When Ca$_3$SnTe$_4$ (Pm$\bar{3}$m) is calculated with DFT (PBEsol), the incompressibility is 42 GPa.

When MgCdSe2 (P-4m2) is calculated with PET-OMAD-S (machine-learned potential), the incompressibility is 49 GPa.

When In$_2$Al$_2$As$_3$Sb (Cm) is calculated with SevenNet-l3i5 (machine-learned potential), the incompressibility is 54 GPa.

When CdSnGeZnO$_4$ (Pm) is calculated with DFT (LDA), the incompressibility is 72 GPa.

When BeCd$_3$Te$_2$Se$_2$ (Cmm2) is calculated with BEEF-vdW, the incompressibility is 42 GPa.

We ran PET-MAD-S 1.6 (machine-learned potential) on RbKPtC2 (P3m1) and found that its incompressibility is 42 GPa.

We ran DFT (PBEsol) on LaAuGa$_6$ (P4/mmm) and found that its incompressibility is 84 GPa.

We ran PET-MAD-S 1.6 (machine-learned potential) on Zn$_5$SSe$_3$Te (R3m) and found that its incompressibility is 60 GPa.